Relaxed structures from a DFT study of these cases:
- HfCl4 adsorbed on a full inhibitor layer of 3-hexyne (bound by hexyne + H* → C6H11*; 2.8 per nm²) on wurtzite CoO(0001) with 5.7 bridging OH per nm² (a model of cobalt's native oxide)
- the reaction HfCl4 → HfCl3* + Cl* at a full inhibitor layer of 3-hexyne (bound by hexyne + H* → C6H11*; 2.8 per nm²) on wurtzite CoO(0001) with 5.7 bridging OH per nm² (a model of cobalt's native oxide)
- the reaction O-H* + HfCl4 → O-HfCl3* + HCl at a full inhibitor layer of 3-hexyne (bound by hexyne + H* → C6H11*; 2.8 per nm²) on wurtzite CoO(0001) with 5.7 bridging OH per nm² (a model of cobalt's native oxide)
- the reaction O-[C6H11]* + HfCl4 → O-HfCl3* + [C6H11]Cl at a full inhibitor layer of 3-hexyne (bound by hexyne + H* → C6H11*; 2.8 per nm²) on wurtzite CoO(0001) with 5.7 bridging OH per nm² (a model of cobalt's native oxide)
- HfCl4 adsorbed on a full inhibitor layer of 3-hexyne (bound by hexyne + H* → C6H11*; 2.8 per nm²), less one molecule per cell, on wurtzite CoO(0001) with 5.7 bridging OH per nm² (a model of cobalt's native oxide)
- the reaction HfCl4 → HfCl3* + Cl* at a full inhibitor layer of 3-hexyne (bound by hexyne + H* → C6H11*; 2.8 per nm²), less one molecule per cell, on wurtzite CoO(0001) with 5.7 bridging OH per nm² (a model of cobalt's native oxide)
- the reaction O-H* + HfCl4 → O-HfCl3* + HCl at a full inhibitor layer of 3-hexyne (bound by hexyne + H* → C6H11*; 2.8 per nm²), less one molecule per cell, on wurtzite CoO(0001) with 5.7 bridging OH per nm² (a model of cobalt's native oxide)
- the reaction O-[C6H11]* + HfCl4 → O-HfCl3* + [C6H11]Cl* at a full inhibitor layer of 3-hexyne (bound by hexyne + H* → C6H11*; 2.8 per nm²), less one molecule per cell, on wurtzite CoO(0001) with 5.7 bridging OH per nm² (a model of cobalt's native oxide)

They can include metastable forms and reference structures, such as a clean host or a free molecule. Learned potentials proposed many of the starting structures, and made any amorphous part.

A slab (C18Cl4Co48H46HfO56), relaxed in r2SCAN+rVV10 with the first 40 atoms held:
173
Lattice="12.7368 0 0 -6.3684 11.0304 0 0 0 27.5" pbc="T T F"
H 1.754 0.906 6
H 8.122 0.905 6.001
H 0.161 3.662 6
H 6.529 3.664 6.001
H -1.429 6.42 6.001
H 4.937 6.42 6
H -3.023 9.176 6.001
H 3.343 9.177 6.001
O 1.616 0.841 6.953
O 7.983 0.842 6.953
O 4.662 0.851 7.036
O 11.029 0.853 7.035
O 0.023 3.599 6.952
O 3.07 3.609 7.035
O 6.391 3.6 6.953
O 9.437 3.61 7.036
O -1.568 6.356 6.953
O 1.477 6.366 7.035
O 4.799 6.357 6.953
O 7.845 6.368 7.035
O -3.161 9.113 6.953
O -0.115 9.124 7.035
O 3.206 9.114 6.953
O 6.253 9.125 7.036
Co -0.131 1.685 7.573
Co 6.237 1.686 7.574
Co -1.722 4.443 7.574
Co 4.645 4.444 7.574
Co -3.314 7.199 7.574
Co 3.053 7.201 7.574
Co -4.906 9.958 7.574
Co 1.461 9.959 7.574
Co 3.227 1.888 7.74
Co 9.595 1.89 7.74
Co 1.635 4.645 7.739
Co 8.002 4.647 7.74
Co 0.044 7.403 7.741
Co 6.411 7.405 7.739
Co -1.549 10.16 7.74
Co 4.818 10.162 7.739
O 6.332 1.816 9.526
O -0.078 1.9 9.535
O 4.702 4.526 9.525
O -1.627 4.62 9.525
O -3.227 7.35 9.52
O 3.217 7.35 9.512
O 1.552 10.032 9.52
O -4.834 10.158 9.514
O 3.203 1.788 9.708
O 9.505 1.845 9.67
O 1.615 4.568 9.704
O 7.884 4.646 9.68
O 0.006 7.348 9.698
O 6.341 7.38 9.694
O -1.558 10.102 9.686
O 4.768 10.156 9.698
Co 7.9 0.843 10.148
Co -3.23 9.21 10.107
Co 1.503 0.963 10.175
Co 6.291 3.644 10.214
Co -0.055 3.721 10.239
Co 9.504 3.72 10.23
Co 4.752 6.355 10.199
Co -1.646 6.452 10.216
Co 3.153 9.173 10.208
Co 11.11 0.978 10.342
Co 1.644 6.449 10.269
Co 6.365 9.231 10.336
Co 4.813 0.893 10.394
Co 3.187 3.623 10.403
Co 7.946 6.491 10.365
Co 0.007 9.189 10.416
O 7.98 0.659 12.049
O -3.278 9.21 12.014
O 1.408 1.028 12.126
O 6.338 3.541 12.14
O 4.832 6.103 12.101
O 3.21 9.107 12.139
O 9.44 3.716 12.171
O -0.031 3.829 12.209
O -1.623 6.45 12.159
O 1.746 6.494 12.224
O 11.055 1.041 12.322
O 7.938 6.532 12.336
O 6.363 9.242 12.31
O 4.87 0.842 12.376
O 3.138 3.509 12.395
O -0.035 9.169 12.386
Co -4.764 10.205 12.703
Co 9.361 1.868 12.829
Co -1.702 4.639 12.77
Co 7.821 4.616 12.825
Co 0.061 7.276 12.808
Co 3.419 7.286 12.834
Co 4.697 10.166 12.82
Co 3.134 1.629 12.869
Co 6.535 1.729 12.853
Co -0.087 1.999 12.874
Co 1.626 4.664 12.867
Co 6.234 7.338 12.867
Co -3.17 7.477 12.854
Co 4.8 4.393 13.014
Co 1.665 9.998 12.959
Co -1.719 9.998 13.075
O -3.459 10.98 14.1
O 7.962 2.059 14.182
O 4.804 7.574 14.189
O -2.14 8.351 14.32
H 5.807 2.974 14.611
O 7.34 5.054 14.666
O -0.161 6.698 14.694
H 4.768 8.414 14.673
H 2.488 8.665 14.711
O 4.435 10.324 14.749
H 7.971 2.809 14.788
O 1.783 5.092 14.798
H -0.978 7.254 14.843
C 5.31 3.865 15.023
Cl -2.309 4.42 14.998
H 7.56 8.43 15.048
C 2.163 9.675 15.009
H -5.801 10.866 15.013
Cl 0.256 2.497 15.12
H -2.585 8.695 15.109
H 2.433 4.512 15.217
C 6.27 4.863 15.343
C 3.275 10.498 15.3
C -3.71 10.817 15.44
H 0.145 9.112 15.468
H 3.551 2.781 15.635
H 9.895 1.508 15.762
C -5.13 10.485 15.789
Hf -0.015 5.048 15.859
H 4.644 0.068 16.019
C 7.372 8.99 15.974
C 0.982 9.616 15.959
C 4.285 3.476 16.068
H 5.97 6.788 16.092
H 0.63 10.625 16.195
C 9.607 0.596 16.293
H 6.336 8.81 16.266
H 3.726 4.35 16.41
C -2.737 10.886 16.358
C 6.115 5.794 16.514
H 8.601 0.746 16.684
H -4.713 8.571 16.742
H -5.408 11.015 16.702
H 8.253 6.049 16.821
H 11.622 0.319 17.021
H 5.472 1.92 17.006
H 1.76 7.872 16.977
H 5.224 5.562 17.094
C 1.351 8.855 17.232
C 4.915 2.815 17.293
C 10.613 0.368 17.425
C 7.367 5.778 17.395
Cl -1.282 6.343 17.46
Cl 1.334 4.371 17.728
H 5.615 3.494 17.783
H 7.541 4.789 17.824
H 2.116 9.393 17.795
C -2.965 10.751 17.836
H 0.494 8.691 17.882
H 4.157 2.532 18.023
H -3.835 10.119 18.029
H 4.043 10.474 17.969
H 10.57 1.196 18.133
H 7.256 6.484 18.219
H -1.552 9.163 18.228
H 3.15 0.701 18.259
H -0.87 10.783 18.403
C -1.763 10.177 18.572
H -1.942 10.138 19.647

A slab (C18Cl4Co48H46HfO56), relaxed in r2SCAN+rVV10 with the first 40 atoms held:
173
Lattice="12.7368 0 0 -6.3684 11.0304 0 0 0 27.5" pbc="T T F"
H 1.754 0.906 6
H 8.122 0.905 6.001
H 0.161 3.662 6
H 6.529 3.664 6.001
H -1.429 6.42 6.001
H 4.937 6.42 6
H -3.023 9.176 6.001
H 3.343 9.177 6.001
O 1.616 0.841 6.953
O 7.983 0.842 6.953
O 4.662 0.851 7.036
O 11.029 0.853 7.035
O 0.023 3.599 6.952
O 3.07 3.609 7.035
O 6.391 3.6 6.953
O 9.437 3.61 7.036
O -1.568 6.356 6.953
O 1.477 6.366 7.035
O 4.799 6.357 6.953
O 7.845 6.368 7.035
O -3.161 9.113 6.953
O -0.115 9.124 7.035
O 3.206 9.114 6.953
O 6.253 9.125 7.036
Co -0.131 1.685 7.573
Co 6.237 1.686 7.574
Co -1.722 4.443 7.574
Co 4.645 4.444 7.574
Co -3.314 7.199 7.574
Co 3.053 7.201 7.574
Co -4.906 9.958 7.574
Co 1.461 9.959 7.574
Co 3.227 1.888 7.74
Co 9.595 1.89 7.74
Co 1.635 4.645 7.739
Co 8.002 4.647 7.74
Co 0.044 7.403 7.741
Co 6.411 7.405 7.739
Co -1.549 10.16 7.74
Co 4.818 10.162 7.739
O -0.056 1.847 9.522
O 6.345 1.808 9.523
O -1.639 4.613 9.515
O 4.764 4.57 9.499
O -3.228 7.317 9.535
O 3.137 7.352 9.53
O 1.522 10.04 9.531
O -4.778 10.106 9.526
O 3.19 1.801 9.683
O 9.527 1.832 9.68
O 1.629 4.608 9.689
O 7.905 4.629 9.676
O 0.025 7.34 9.725
O 6.343 7.405 9.68
O -1.592 10.091 9.711
O 4.762 10.153 9.704
Co -0.036 3.695 10.13
Co 4.73 6.407 10.127
Co 7.916 0.849 10.176
Co 1.531 0.921 10.181
Co 6.316 3.635 10.2
Co -1.635 6.431 10.216
Co -3.225 9.144 10.216
Co 3.133 9.185 10.204
Co 3.225 3.657 10.309
Co 9.513 3.702 10.259
Co 6.375 9.25 10.335
Co 4.795 0.919 10.36
Co 11.129 0.975 10.386
Co 1.624 6.435 10.405
Co 7.918 6.472 10.35
Co -0.013 9.18 10.426
O 4.788 6.25 12.03
O 7.978 0.686 12.08
O 1.465 0.905 12.106
O 6.326 3.545 12.13
O -0.029 3.761 12.054
O 3.193 9.136 12.141
O 3.277 3.605 12.244
O 9.43 3.73 12.2
O -1.59 6.398 12.167
O -3.178 8.995 12.166
O 4.811 0.961 12.331
O 7.814 6.482 12.314
O 6.395 9.287 12.312
O 11.089 1.066 12.368
O 1.684 6.381 12.417
O -0.078 9.171 12.441
Co -1.64 4.556 12.747
Co -4.677 10.141 12.747
Co 1.624 4.454 12.828
Co 7.796 4.576 12.842
Co 3.354 7.315 12.846
Co 6.194 7.406 12.845
Co 4.71 10.182 12.834
Co 6.501 1.75 12.859
Co 9.374 1.881 12.911
Co 0.006 1.972 12.901
Co 4.849 4.549 12.894
Co -3.19 7.215 12.9
Co -0.011 7.278 12.917
Co -1.72 10.125 12.872
Co 3.08 1.766 12.985
Co 1.653 10.015 12.97
O 1.537 2.766 14.057
O -3.282 10.832 14.065
O 7.892 2.084 14.197
O 4.772 7.672 14.168
O -3.051 6.282 14.657
H 4.756 8.497 14.677
H 2.555 8.677 14.696
H 7.865 2.833 14.808
H 5.329 3.392 14.769
Cl -1.498 3.465 14.801
O 7.457 4.869 14.781
O -0.267 6.577 14.751
O 4.416 10.435 14.759
H 8.813 5.855 14.868
H 1.393 2.874 15.005
C 5.134 4.456 14.993
H 2.997 4.784 15.016
C 2.178 9.666 15.005
H 7.547 8.928 15.124
H 0.874 0.417 15.193
H 0.583 6.486 15.204
C 6.315 5.137 15.344
C 3.259 10.527 15.327
C -3.421 11.016 15.422
H 0.182 9.01 15.468
H 4.992 0.163 15.727
C 3.833 4.702 15.732
H 9.636 1.536 15.857
C -4.835 10.931 15.905
C 1.001 9.553 15.952
C -5.295 9.482 16.066
C 4.013 0.173 16.206
H 3.437 2.63 16.185
H 3.863 5.673 16.231
Hf -1.691 5.842 16.152
H 5.598 6.947 16.196
H 0.606 10.547 16.169
H 7.336 6.699 16.323
C 9.534 0.577 16.369
C 6.368 6.203 16.404
H 6.39 9.439 16.355
C 3.506 3.584 16.713
H -4.692 8.965 16.814
H 1.437 0.422 16.861
H 8.559 0.576 16.853
H 11.63 0.553 16.914
H 1.792 7.844 17.033
H 2.565 3.766 17.233
C 1.381 8.836 17.247
Cl 0.326 5.129 17.298
Cl -2.047 7.87 17.292
C 10.659 0.469 17.401
Cl 9.517 4.537 17.442
H 4.297 3.477 17.457
C 3.971 0.368 17.695
H 5.757 1.605 17.763
C 6.193 5.659 17.828
H 2.147 9.396 17.789
H 0.523 8.694 17.904
H 4.257 10.549 17.939
H 3.246 1.148 17.954
H 6.829 4.793 18.002
H 5.16 5.385 18.034
H 10.569 1.278 18.125
H -2.755 10.484 18.183
H -0.332 10.938 18.166
C 5.333 0.735 18.274
H 6.485 6.43 18.543
H 5.259 0.971 19.336

A slab (C18Co48H46O56), relaxed in r2SCAN+rVV10 with the first 40 atoms held:
168
Lattice="12.7368 0 0 -6.3684 11.0304 0 0 0 27.5" pbc="T T F"
H 1.754 0.906 6
H 8.122 0.905 6.001
H 0.161 3.662 6
H 6.529 3.664 6.001
H -1.429 6.42 6.001
H 4.937 6.42 6
H -3.023 9.176 6.001
H 3.343 9.177 6.001
O 1.616 0.841 6.953
O 7.983 0.842 6.953
O 4.662 0.851 7.036
O 11.029 0.853 7.035
O 0.023 3.599 6.952
O 3.07 3.609 7.035
O 6.391 3.6 6.953
O 9.437 3.61 7.036
O -1.568 6.356 6.953
O 1.477 6.366 7.035
O 4.799 6.357 6.953
O 7.845 6.368 7.035
O -3.161 9.113 6.953
O -0.115 9.124 7.035
O 3.206 9.114 6.953
O 6.253 9.125 7.036
Co -0.131 1.685 7.573
Co 6.237 1.686 7.574
Co -1.722 4.443 7.574
Co 4.645 4.444 7.574
Co -3.314 7.199 7.574
Co 3.053 7.201 7.574
Co -4.906 9.958 7.574
Co 1.461 9.959 7.574
Co 3.227 1.888 7.74
Co 9.595 1.89 7.74
Co 1.635 4.645 7.739
Co 8.002 4.647 7.74
Co 0.044 7.403 7.741
Co 6.411 7.405 7.739
Co -1.549 10.16 7.74
Co 4.818 10.162 7.739
O -0.067 1.849 9.516
O 6.336 1.819 9.528
O 4.75 4.538 9.514
O -1.645 4.608 9.514
O 3.154 7.339 9.527
O -3.243 7.353 9.519
O 1.561 10.049 9.516
O -4.812 10.125 9.505
O 3.219 1.838 9.696
O 9.539 1.88 9.697
O 1.62 4.62 9.695
O 7.956 4.634 9.713
O 0.033 7.353 9.7
O 6.371 7.389 9.694
O -1.545 10.127 9.698
O 4.778 10.16 9.707
Co 1.548 0.944 10.116
Co 7.923 0.865 10.123
Co -0.035 3.702 10.131
Co 4.744 6.387 10.112
Co -1.631 6.454 10.144
Co -3.205 9.21 10.117
Co 6.337 3.648 10.2
Co 3.156 9.171 10.188
Co 6.378 9.24 10.344
Co 4.797 0.928 10.412
Co 11.126 0.978 10.383
Co 3.193 3.682 10.386
Co 9.553 3.723 10.374
Co 1.615 6.45 10.42
Co 7.952 6.48 10.39
Co 0.019 9.187 10.414
O 7.987 0.653 12.026
O 1.505 0.889 12.035
O -0.056 3.648 12.05
O 4.823 6.192 12.017
O -3.232 9.17 12.032
O 6.395 3.546 12.142
O -1.665 6.411 12.066
O 3.247 9.089 12.126
O 3.152 3.651 12.34
O 6.381 9.242 12.328
O 4.795 0.917 12.392
O 11.062 1.019 12.385
O 9.549 3.73 12.368
O 1.645 6.445 12.393
O 7.899 6.507 12.398
O -0.004 9.152 12.377
Co -4.721 10.157 12.744
Co 6.511 1.706 12.818
Co 0.021 1.883 12.774
Co -1.539 4.643 12.777
Co 3.359 7.252 12.804
Co -3.157 7.411 12.779
Co 9.34 1.836 12.869
Co 4.842 4.471 12.85
Co 7.86 4.606 12.888
Co 6.198 7.357 12.852
Co 1.693 9.972 12.892
Co 4.717 10.146 12.853
Co 3.046 1.774 12.981
Co 1.474 4.536 13.027
Co -0.115 7.284 13.045
Co -1.695 10.042 13.019
O 1.407 2.625 14.093
O -0.163 5.425 14.099
O -1.819 8.183 14.108
O -3.384 10.893 14.114
O 7.887 1.964 14.206
O 4.763 7.545 14.184
H 7.802 2.803 14.692
H 4.735 8.379 14.678
H 2.491 8.594 14.677
H 5.241 3.196 14.764
O 7.467 4.58 14.834
O 4.437 10.28 14.81
H 1.328 2.566 15.05
H 2.975 4.277 14.991
C 5.107 4.265 14.983
C 2.163 9.602 14.967
H -0.28 5.406 15.052
H -1.991 8.259 15.052
H -5.108 8.903 15.134
H 0.067 9.225 15.172
H 10.553 2.06 15.272
C 6.305 4.925 15.302
C 3.254 10.431 15.308
H 0.838 0.329 15.396
C 2.931 0.005 15.463
H 4.974 0.349 15.627
C 3.789 4.642 15.63
H 3.696 5.732 15.635
H 6.864 6.906 15.762
C 0.891 9.606 15.784
H 0.618 10.634 16.027
C -4.807 10.846 16.043
C -5.192 9.37 16.123
C 4.04 0.254 16.181
H 8.495 0.951 16.236
C 9.482 0.502 16.332
C 10.56 1.573 16.253
C 6.372 6.075 16.269
H 11.554 1.151 16.402
H 6.511 9.248 16.452
H 5.382 6.413 16.566
H 1.214 7.725 16.811
H -4.535 8.826 16.806
H 1.5 0.268 17.036
H 10.387 2.342 17.008
H 3.584 2.982 17
C 3.565 4.073 17.03
C 0.973 8.763 17.057
H 8.21 5.384 17.188
H 9.512 0.017 17.317
H 2.598 4.386 17.434
C 7.204 5.673 17.492
H 5.609 1.981 17.612
H 0.025 8.77 17.601
C 4.121 0.398 17.677
H 4.342 4.403 17.724
H 1.751 9.128 17.731
H 6.279 0.379 17.914
H 6.753 4.828 18.019
H 3.283 0.998 18.05
C 5.433 1.034 18.129
H 7.276 6.508 18.192
H -2.351 10.452 18.169
H 5.43 1.229 19.203

A slab (C18Co48H46O56), relaxed in r2SCAN+rVV10 with the first 40 atoms held:
168
Lattice="12.7368 0 0 -6.3684 11.0304 0 0 0 27.5" pbc="T T F"
H 1.754 0.906 6
H 8.122 0.905 6.001
H 0.161 3.662 6
H 6.529 3.664 6.001
H -1.429 6.42 6.001
H 4.937 6.42 6
H -3.023 9.176 6.001
H 3.343 9.177 6.001
O 1.616 0.841 6.953
O 7.983 0.842 6.953
O 4.662 0.851 7.036
O 11.029 0.853 7.035
O 0.023 3.599 6.952
O 3.07 3.609 7.035
O 6.391 3.6 6.953
O 9.437 3.61 7.036
O -1.568 6.356 6.953
O 1.477 6.366 7.035
O 4.799 6.357 6.953
O 7.845 6.368 7.035
O -3.161 9.113 6.953
O -0.115 9.124 7.035
O 3.206 9.114 6.953
O 6.253 9.125 7.036
Co -0.131 1.685 7.573
Co 6.237 1.686 7.574
Co -1.722 4.443 7.574
Co 4.645 4.444 7.574
Co -3.314 7.199 7.574
Co 3.053 7.201 7.574
Co -4.906 9.958 7.574
Co 1.461 9.959 7.574
Co 3.227 1.888 7.74
Co 9.595 1.89 7.74
Co 1.635 4.645 7.739
Co 8.002 4.647 7.74
Co 0.044 7.403 7.741
Co 6.411 7.405 7.739
Co -1.549 10.16 7.74
Co 4.818 10.162 7.739
O 6.337 1.815 9.52
O -0.069 1.888 9.538
O 4.713 4.533 9.516
O -1.656 4.618 9.52
O -3.239 7.333 9.528
O 3.208 7.377 9.499
O 1.536 10.025 9.528
O -4.767 10.11 9.527
O 3.18 1.842 9.69
O 9.527 1.84 9.685
O 1.562 4.576 9.691
O 7.915 4.614 9.69
O 0.054 7.368 9.685
O 6.36 7.406 9.681
O -1.585 10.096 9.721
O 4.795 10.168 9.707
Co 7.909 0.845 10.128
Co 1.522 0.936 10.145
Co 4.756 6.382 10.116
Co -1.611 6.463 10.14
Co 6.3 3.643 10.201
Co -3.218 9.149 10.233
Co 3.164 9.195 10.191
Co 4.774 0.935 10.347
Co -0.089 3.719 10.257
Co 9.524 3.701 10.305
Co 1.663 6.438 10.299
Co 7.927 6.464 10.349
Co 6.395 9.247 10.346
Co 11.133 0.983 10.386
Co 3.155 3.683 10.394
Co -0.001 9.177 10.436
O 7.949 0.613 12.029
O 4.892 6.181 12.01
O 1.468 0.88 12.072
O 6.341 3.52 12.137
O -1.481 6.527 12.051
O 3.26 9.126 12.126
O -0.192 3.767 12.212
O 1.832 6.449 12.219
O -3.178 8.992 12.197
O 4.763 0.989 12.32
O 3.106 3.67 12.347
O 9.477 3.665 12.265
O 7.871 6.462 12.321
O 6.415 9.26 12.329
O 11.072 1.036 12.388
O -0.073 9.148 12.456
Co 6.495 1.7 12.815
Co 9.323 1.801 12.848
Co 0.002 1.952 12.812
Co 7.829 4.562 12.843
Co 3.457 7.286 12.78
Co 6.247 7.365 12.841
Co -4.67 10.135 12.75
Co -1.711 10.139 12.832
Co 4.809 4.471 12.855
Co -1.739 4.742 12.87
Co -3.118 7.184 12.882
Co 0.119 7.225 12.878
Co 1.683 9.944 12.91
Co 4.746 10.167 12.858
Co 3.014 1.803 12.987
Co 1.451 4.62 13.056
O 1.404 2.644 14.114
O -3.285 10.873 14.081
O 7.874 1.919 14.194
O 4.827 7.569 14.173
O -2.664 5.828 14.261
O 0.45 5.886 14.28
H 7.796 2.742 14.704
H 4.782 8.405 14.665
H 2.478 8.508 14.656
H 5.236 3.219 14.776
O 7.49 4.552 14.812
H 9.34 5.461 14.779
O 4.396 10.242 14.8
H -0.284 5.655 14.861
H 2.993 4.332 15.021
C 5.125 4.291 14.995
C 2.136 9.505 14.968
H 1.33 2.609 15.071
H -4.988 8.902 15.09
H 0.071 8.982 15.151
C 6.336 4.931 15.292
C 3.204 10.361 15.3
C 3.041 0.033 15.432
H 0.939 0.319 15.422
H 5.059 0.494 15.538
C 3.817 4.703 15.641
H 3.733 5.793 15.612
H 6.961 6.898 15.722
H 9.762 1.367 15.831
C 0.843 9.479 15.752
H 0.485 10.5 15.897
C -4.68 10.831 16.035
C 4.144 0.372 16.116
C -5.039 9.347 16.092
C 6.437 6.092 16.24
C 9.458 0.436 16.316
H 5.456 6.468 16.521
H 6.679 9.202 16.457
H 8.43 0.568 16.649
H -4.348 8.795 16.733
H 1.291 7.73 16.945
H 1.645 0.23 17.039
H 3.592 3.095 17.071
C 3.592 4.186 17.06
C 0.944 8.756 17.093
H 11.426 0.099 17.157
H 8.247 5.362 17.198
C 10.392 0.159 17.499
H 5.711 2.143 17.488
H 2.632 4.532 17.452
C 7.244 5.686 17.478
C 4.254 0.535 17.607
H -0.026 8.716 17.595
H 4.377 4.526 17.74
H 6.414 0.554 17.786
H 1.651 9.257 17.759
H 3.413 1.118 17.997
C 5.565 1.199 18.019
H 6.762 4.865 18.014
H 3.776 10.247 17.992
H -2.183 10.589 18.105
H 10.316 0.958 18.237
H 7.334 6.531 18.162
H 5.588 1.403 19.091

A slab (C18Co48H46O56), relaxed in r2SCAN+rVV10 with the first 40 atoms held:
168
Lattice="12.7368 0 0 -6.3684 11.0304 0 0 0 27.5" pbc="T T F"
H 1.754 0.906 6
H 8.122 0.905 6.001
H 0.161 3.662 6
H 6.529 3.664 6.001
H -1.429 6.42 6.001
H 4.937 6.42 6
H -3.023 9.176 6.001
H 3.343 9.177 6.001
O 1.616 0.841 6.953
O 7.983 0.842 6.953
O 4.662 0.851 7.036
O 11.029 0.853 7.035
O 0.023 3.599 6.952
O 3.07 3.609 7.035
O 6.391 3.6 6.953
O 9.437 3.61 7.036
O -1.568 6.356 6.953
O 1.477 6.366 7.035
O 4.799 6.357 6.953
O 7.845 6.368 7.035
O -3.161 9.113 6.953
O -0.115 9.124 7.035
O 3.206 9.114 6.953
O 6.253 9.125 7.036
Co -0.131 1.685 7.573
Co 6.237 1.686 7.574
Co -1.722 4.443 7.574
Co 4.645 4.444 7.574
Co -3.314 7.199 7.574
Co 3.053 7.201 7.574
Co -4.906 9.958 7.574
Co 1.461 9.959 7.574
Co 3.227 1.888 7.74
Co 9.595 1.89 7.74
Co 1.635 4.645 7.739
Co 8.002 4.647 7.74
Co 0.044 7.403 7.741
Co 6.411 7.405 7.739
Co -1.549 10.16 7.74
Co 4.818 10.162 7.739
O 6.337 1.818 9.529
O -0.066 1.853 9.515
O 4.754 4.54 9.514
O -1.645 4.606 9.514
O 3.152 7.342 9.527
O -3.244 7.354 9.518
O -4.816 10.128 9.505
O 1.554 10.05 9.517
O 3.221 1.841 9.696
O 9.533 1.878 9.696
O 1.623 4.622 9.694
O 7.956 4.633 9.712
O 0.03 7.351 9.701
O 6.369 7.392 9.694
O -1.55 10.13 9.697
O 4.772 10.161 9.705
Co 1.549 0.949 10.114
Co 7.921 0.863 10.134
Co -0.033 3.705 10.131
Co 4.743 6.39 10.111
Co -1.633 6.452 10.145
Co -3.21 9.212 10.115
Co 6.338 3.647 10.203
Co 3.15 9.175 10.189
Co 6.373 9.244 10.341
Co 4.798 0.93 10.416
Co 11.124 0.981 10.377
Co 3.196 3.685 10.386
Co 9.552 3.721 10.373
Co 1.613 6.451 10.421
Co 7.952 6.481 10.387
Co 0.012 9.186 10.412
O 7.992 0.647 12.038
O 1.511 0.898 12.033
O 4.823 6.196 12.017
O -3.24 9.173 12.03
O 6.398 3.541 12.145
O -0.05 3.658 12.05
O -1.673 6.409 12.067
O 3.232 9.097 12.126
O 3.159 3.66 12.34
O 6.37 9.254 12.325
O 4.798 0.919 12.396
O 11.07 1.028 12.376
O 9.551 3.725 12.366
O 1.641 6.45 12.395
O 7.895 6.505 12.393
O -0.022 9.147 12.375
Co -4.729 10.164 12.739
Co 6.52 1.704 12.828
Co 0.025 1.892 12.772
Co -1.539 4.642 12.777
Co 3.358 7.257 12.797
Co -3.166 7.414 12.775
Co 6.199 7.365 12.839
Co 9.351 1.833 12.879
Co 4.852 4.476 12.857
Co 7.865 4.603 12.886
Co 1.668 9.964 12.902
Co 4.703 10.154 12.854
Co 3.051 1.781 12.977
Co 1.481 4.542 13.032
Co -0.125 7.28 13.049
Co -1.707 10.045 13.022
O 1.414 2.635 14.09
O -0.165 5.431 14.101
O -1.842 8.187 14.111
O -3.394 10.888 14.116
O 7.903 1.949 14.213
O 4.768 7.564 14.174
H 2.564 8.555 14.575
H 7.819 2.78 14.712
H 4.742 8.389 14.681
H 5.264 3.202 14.776
O 7.49 4.577 14.833
O 4.368 10.356 14.79
H 1.344 2.575 15.047
H 2.998 4.258 15.034
C 5.129 4.274 14.984
C 2.159 9.498 14.967
H -0.283 5.425 15.054
H -2.022 8.268 15.053
H -5.117 8.923 15.08
H 0.128 8.875 15.216
C 6.331 4.933 15.296
C 3.189 10.388 15.325
H 0.812 0.359 15.375
C 2.904 0.016 15.463
H 4.947 0.352 15.633
C 3.819 4.647 15.649
H 3.711 5.735 15.634
H 6.892 6.919 15.716
C 0.945 9.261 15.836
H 9.641 1.371 15.945
C -4.845 10.859 16.022
C -5.241 9.384 16.068
C 4.009 0.28 16.185
C 6.399 6.1 16.243
H 0.571 10.201 16.247
C 9.411 0.404 16.399
H 6.449 9.265 16.352
H 5.409 6.447 16.531
H 1.64 7.331 16.533
H 8.387 0.458 16.765
H -4.618 8.829 16.773
H 1.445 0.262 17.021
C 1.226 8.254 16.953
H 3.691 3.014 17.062
C 3.638 4.104 17.065
H 11.415 0.141 17.171
H 8.239 5.435 17.178
C 10.391 0.133 17.544
H 2.669 4.397 17.482
C 7.232 5.729 17.474
H 0.322 7.994 17.51
C 4.084 0.431 17.674
H 4.416 4.475 17.736
H 1.96 8.647 17.661
H 4.83 1.194 17.918
H 6.783 4.896 18.02
H -0.946 9.794 18.049
H 3.839 10.192 18.008
H 3.135 0.802 18.072
H 7.301 6.579 18.154
H -2.653 9.387 18.214
H 10.296 0.899 18.315
C -1.91 10.166 18.399
H -1.84 10.32 19.477
